Simulation summary

| formula | space group | case | functional | remark | surface energy [J m⁻²] |
|---|---|---|---|---|---|
| Ta2C | P63/mmc | (10-10) surface | r2SCAN | - | 2.6 |
| β-tin(II) selenide | - | (010) surface plane | r²SCAN+rVV10 | - | 0.3 |
| SrMgSbF | P4/nmm | (103) surface | r2SCAN | - | 0.6 |
| CaLaCu4 | C2/m | (001) surface | r2SCAN | - | 0.8 |
| GaAl3Sb4 | P-43m | (110) surface | r²SCAN+rVV10 | - | 0.8 |
| triclinic gallium aluminum telluride GaAl<sub>3</sub>Te<sub>6</sub> | P1, triclinic | (01-1) surface plane | r²SCAN+rVV10 | - | 0.5 |
| tetragonal WO<sub>3</sub> (tungstic oxide) | I-42d, tetragonal | (310) surface plane | r2SCAN | perhaps lowered by a distortion | 0.6 |
| orthorhombic In<sub>3</sub>AsSe<sub>3</sub> | Pmm2, orthorhombic | (110) surface plane | r²SCAN+rVV10 | - | 0.6 |